{"compound": "HfO2", "space_group": "Pca21", "system": "Lu on Hf's site, charge +1, spin 1, about C1 symmetry, nucleus: O with 3 Hf at 2.07 to 2.17 Å, 2.73 Å from the atom with the most spin", "method": "r2SCAN on HSE06 geometries", "remark": "a lower, rearranged state exists; the electron may be partly the host's own", "nuclear quadrupole coupling constant of ¹⁷O [MHz]": 0.79, "Voronoi atomic spin population ρ [electrons]": 0.063}